Simulation summary

With r2SCAN, we obtain for cobalt-yttrium glass (90 at.% Co and 10 at.% Y) (remark: a learned potential made the glass) a density of 8.106 g/cm³, a mean coordination of 12.4, a mean bond length of 2.610 Å and a formation energy of 0.0528 eV/atom.

With r2SCAN with HSE06's shift, we obtain for amorphous Hf50Lu28La22 oxide (remark: a learned potential made the glass) a calculated Tauc gap of 5.48 eV and a refractive index at 633 nm of 2.047.

With r2SCAN with HSE06's shift, we obtain for amorphous Ge22Te59Se19 (remark: a learned potential made the glass; this method failed a lab check: Tauc gap, between like materials) a calculated Tauc gap of 0.846 eV.

With r2SCAN+rVV10, we obtain for amorphous Al0.45Si0.28Sr0.27Ox (remark: a learned potential made the glass) a density of 3.241 g/cm³, a Young's modulus of 77.7 GPa, a mean coordination of the cations of 4.87, a mean bond length of 2.060 Å and a formation energy of -3.21 eV/atom.